First-principles data

Q: What does r2SCAN+rVV10 give for a (110)-oriented surface of barium arsenide (BaAs₃) [C2/m, monoclinic] (terminated by As over Ba)?
A: The outer atoms move out from slab middle (As) is -0.12 Å.

Q: What does DFT-r2SCAN give for the (101) surface of marcasite-type RuTe2 [Pnnm] (ending in Te over Ru, from the bulk band edges)?
A: The ionization potential is 4.68 eV.

Q: What does r2SCAN with HSE06 band edges give for interstitial oxygen in barium indium oxide (Ba₃In₂O₆) [I4/mmm, tetragonal] (remark: further charges may be stable)?
A: The zero phonon line (electron capture at charge -1) is 1.35 eV, the relaxation energy (electron capture at charge -1) is 0.76 eV, the mean phonon energy (electron capture at charge -1) is 43 meV, the lower bound on the Huang Rhys factor (electron capture at charge -1) is 17.6, the classical barrier to nonradiative capture (electron capture at charge -1) is 0.11 eV and the emission peak if radiative (electron capture at charge -1) is 0.58 eV.

Task: estimate the DFT-HSE06 result for a (11-20)-oriented surface of magnesium imide [P6/m, hexagonal] (terminated by 2 H over MgNH, from the bulk band edges).
Answer: ionization potential 5.47 eV

Task: estimate the DFT-HSE06 result for a (10-11)-oriented surface of phenacite-type zinc germanate (terminated by O (out of ZnO) over Zn, Zn, O, Ge, 2 O and O, from the bulk band edges).
Answer: ionization potential 8.76 eV

Task: estimate the DFT-r2SCAN result for a statistically disordered mixed crystal of ScP₀.₇₅V₀.₂₅O₄ [I4₁/amd, tetragonal].
Answer: volume 10.8 Å³ per atom

Q: What does r2SCAN with HSE06 band edges give for Mg on Al's site in MgAl2O4 [Cmcm] (in the growth that favours it most) (remark: further charges may be stable)?
A: The formation energy with Fermi level in mid gap is -0.87 eV.

Task: estimate the r2SCAN+rVV10 result for a statistically disordered mixed crystal of Mo₀.₂₃₈Hf₀.₇₆₂S₂ [P-3m1, trigonal].
Answer: mean nearest neighbour distances (Hf–S) 2.53 Å and mean nearest neighbour distances (Mo–S) 2.48 Å

Task: estimate the r2SCAN with HSE06 band edges result for a substitutional aluminum impurity at the zinc site in barium zinc oxide (Ba₂ZnO₃) [C2/c, monoclinic] (in the growth that favours it most).
Answer: formation energy with Fermi level in mid gap -0.53 eV

Task: estimate the r2SCAN+U result for the (010) surface of Mn2GeO4 [Pbam] (ending in O over Mn).
Answer: surface energy 1.14 J/m²

Q: What does DFT-r2SCAN give for the (001) surface of CoNi3Si4 [P21/m] (ending in Si over Ni, Ni, Si, Si and Co)?
A: The tensile surface stress averaged over directions is -0.5 N/m.

Task: estimate the DFT-HSE06 result for a (001)-oriented surface of LTT La₂NiO₄ (terminated by 2 O over 2 La, from the bulk band edges).
Answer: electron affinity 0.65 eV

Q: What does DD-RSH-CAM give for a substitutional manganese impurity at the thorium site in thorium nitride iodide [P4/nmm, tetragonal]?
A: The transition level above valence band (-1/-2) is 2.31 eV and the transition level below conduction band (-1/-2) is 1.99 eV.

Q: What does r2SCAN with HSE06 band edges give for interstitial Li in ErPO4 [I41/amd] (in the growth that favours it most) (remark: further charges may be stable)?
A: The formation energy with Fermi level in mid gap is 0.89 eV.

Task: estimate the DFT-r2SCAN result for a (110)-oriented surface of lanthanum metaborate [C2/c, monoclinic] (terminated by O over O and B).
Answer: surface energy 0.93 J/m²

Q: What does r2SCAN with HSE06 band edges give for a substitutional manganese impurity at the strontium site in Sr₃P₆O₆N₈ [P-3, trigonal] (site 2d at 1/3 2/3 0.12) (remark: further charges may be stable)?
A: The zero phonon line (hole capture at charge -2) is 4.50 eV, the relaxation energy (hole capture at charge -2) is 2.02 eV, the mean phonon energy (hole capture at charge -2) is 55 meV, the classical barrier to nonradiative capture (hole capture at charge -2) is 0.76 eV, the emission peak if radiative (hole capture at charge -2) is 2.48 eV and the emission width at 300 K (hole capture at charge -2) is 0.88 eV.

Q: What does DFT-r2SCAN give for the (111) surface of Ni3S4 [Fd-3m] (ending in half a plane of Ni over S)?
A: The tensile surface stress averaged over directions is -0.8 N/m.

Task: estimate the DFT-HSE06 result for the tin–fluorine complex (Sn_Ga–Fᵢ) in gallium nitride (remark: F_i can rearrange into a lower defect).
Answer: binding energy (positive if they attract) (Sn_Ga(+1) + F_i(0) → Sn_Ga–F_i(+1)) 0.31 eV and binding energy (positive if they attract) (Sn_Ga(+1) + F_i(-1) → Sn_Ga–F_i(0)) 0.80 eV

Q: What does DFT-r2SCAN give for paired Bi-on-Mg and Mg-on-Bi antisites in bismuth magnesium oxide (Bi₂Mg₄O₉) [P-3c1, trigonal] (charge: 0)?
A: The energy to exchange two nearby atoms is 2.20 eV.

Task: estimate the r2SCAN+rVV10 result for a (110)-oriented surface of C₈H₁₀Cl₂MnN₄O₂ [C2/c, monoclinic] (terminated by Cl over half a layer of H and H).
Answer: filled surface states above valence top 0.41 eV and tensile surface stress averaged over directions 0.2 N/m

Q: What does DFT-HSE06 give for the (111) surface of ZnNi(CN)4 [P42/mcm] (ending in half a plane of Ni over ZnCN, from the bulk band edges)?
A: The ionization potential is 8.37 eV.

Q: What does DFT-r2SCAN give for a (11-21)-oriented surface of Sc₃PdPt₂In₃ intermetallic [P-62m, hexagonal] (terminated by 2 Pt over 2 Sc and, on the other side, terminated by Pd over In)?
A: The mean surface energy is 1.24 J/m² and the mean tensile surface stress averaged over directions is 1.2 N/m.

Q: What does r2SCAN+rVV10 with HSE06 band edges give for Sb on Te's site in rock-salt BaTe [Fm-3m]?
A: The zero phonon line (electron capture at charge 0) is 1.28 eV, the relaxation energy (electron capture at charge 0) is 0.29 eV, the mean phonon energy (electron capture at charge 0) is 13 meV, the lower bound on the Huang Rhys factor (electron capture at charge 0) is 22.0, the classical barrier to nonradiative capture (electron capture at charge 0) is 0.85 eV and the emission peak if radiative (electron capture at charge 0) is 0.99 eV.

Q: What does DFT-r2SCAN give for a (100)-oriented surface of SrGe₂O₅ [P-1, triclinic] (terminated by O over Sr)?
A: The filled surface states above valence top is 1.05 eV and the tensile surface stress averaged over directions is 2.2 N/m.

Task: estimate the r2SCAN with HSE06 band edges result for a substitutional boron impurity at the silicon site in orthorhombic distrontium silicide.
Answer: unpaired electrons (charge +2) 1, unpaired electrons (charge 0) 1 and unpaired electrons (charge -1) 0.00

Task: estimate the r2SCAN with HSE06 band edges result for a substitutional phosphorus impurity at the silicon site in yttrium orthosilicate [P2₁/c, monoclinic] (in the growth that favours it most) (remark: further charges may be stable).
Answer: formation energy with Fermi level in mid gap -0.45 eV

Task: estimate the DFT-r2SCAN result for the nitrogen–hydrogen complex (N_O–Hᵢ) in c-indium oxide.
Answer: metastable transition level above valence band (+3/+2) 0.34 eV, metastable transition level above valence band (+2/+1) 0.23 eV and metastable transition level above valence band (+1/0) 0.27 eV

Task: estimate the DFT-HSE06 result for diffusion of interstitial silicon in rhombohedral lanthanum aluminate [R-3c, rhombohedral] (charge state 0) (remark: r2SCAN's barrier changed by -0.34 eV from the smaller supercell to the larger, so it may not be converged in the cell's size).
Answer: migration barrier (in all three dimensions) 1.20 eV

Q: What does r2SCAN with HSE06 band edges give for Li on Si's site in 3C-SiC [F-43m] (remark: further charges may be stable)?
A: The transition level above valence band (0/-1) is 1.42 eV, the transition level below conduction band (0/-1) is 0.81 eV, the transition level above valence band (-1/-2) is 1.89 eV and the transition level below conduction band (-1/-2) is 0.34 eV.

Q: What does DFT-r2SCAN give for the (10-11) surface of La16Al13 [P-62m] (ending in LaAl over La and, on the other side, ending in La over Al)?
A: The mean surface energy is 1.02 J/m² and the mean tensile surface stress averaged over directions is 0.7 N/m.

Task: estimate the DFT-HSE06 result for a magnesium-on-copper antisite defect in copper magnesium titanium sulfide (Cu₂MgTiS₄) [I-42m, tetragonal] (remark: further charges may be stable).
Answer: transition level above valence band (+1/0) 1.45 eV and transition level below conduction band (+1/0) 0.49 eV

Q: What does DFT-r2SCAN give for a neutral strontium-site vacancy in strontium hexaboride [Pm-3m, cubic] (Sr-rich)?
A: The unrelaxed formation energy is 5.96 eV and the change of net moment is 0.0 μB.